First-principles data

Sn3Ge4Si5 (Cm), neutral Si vacancy (next to 1 Ge and 3 Sn), 24-atom cell
functional: r2SCAN+SOC
electronic DOS in a window of about ±0.4 eV centered on the Fermi energy: 0.184 states/eV per atom

Yb2Pd2In (P4/mbm)
functional: HSE
electronic DOS in a window of about ±0.4 eV centered on the Fermi energy: 0.349 states/eV per atom

Zr2NbPt9 (P4/mmm, tetragonal), C_{i}^{0}, 24 atoms per supercell
functional: HSE
remark: doubtful: the average over energy may be far from the value at the Fermi level itself, and can even change the other way
electronic DOS in a window of about ±0.4 eV centered on the Fermi energy: 0.294 states/eV per atom

Ba3Au3In6SiGe2 (Fmm2, orthorhombic)
functional: GGA-PBEsol
electronic DOS in a window of about ±0.4 eV centered on the Fermi energy: 0.361 states/eV per atom
E_mix (ref. BaAuIn2Ge and BaAuIn2Si, both I4mm): 0.157 meV atom⁻¹

CaRhIn4 (Pmma, orthorhombic), Pb_{In} (next to 2 Ca, 8 In and 2 Rh), 1/16 substitution
functional: r2SCAN+rVV10+SOC
electronic DOS in a window of about ±0.4 eV centered on the Fermi energy: 0.239 states/eV per atom

CaRu2P2 (I4/mmm, tetragonal), K_{Ca}, 1/5 substitution
functional: r²SCAN
electronic DOS in a window of about ±0.4 eV centered on the Fermi energy: 0.294 states/eV per atom

CdZn2SeTe2 (C222), neutral Li interstitial, 24-atom cell
functional: GGA-PBEsol
electronic DOS in a window of about ±0.4 eV centered on the Fermi energy: 0.207 states/eV per atom

Mo3B2 (P4/mbm, tetragonal), Mg_{Mo} (6-fold site), 8.33% Mg substitution
functional: GGA-PBEsol
electronic DOS in a window of about ±0.4 eV centered on the Fermi energy: 0.466 states/eV per atom

Hf4Ru7Ge6 (Im-3m, cubic), Nb_{Hf}, 1/8 substitution
functional: TASK
electronic DOS in a window of about ±0.4 eV centered on the Fermi energy: 0.461 states/eV per atom

MgLa2Ir3Ge4 (P-4m2, tetragonal), Cd_{Mg}, 1/4 substitution
functional: rev-vdW-DF2
electronic DOS in a window of about ±0.4 eV centered on the Fermi energy: 0.582 states/eV per atom

ZrMo2VS8 (Pmm2, orthorhombic), Te_{S} (next to 2 Mo and 1 V), 1/16 substitution
functional: HSE06+D3(BJ)
electronic DOS in a window of about ±0.4 eV centered on the Fermi energy: 0.303 states/eV per atom

AuCu2I2Br2 (Cmm2, orthorhombic)
functional: HSE
electronic DOS in a window of about ±0.4 eV centered on the Fermi energy: 0.549 states/eV per atom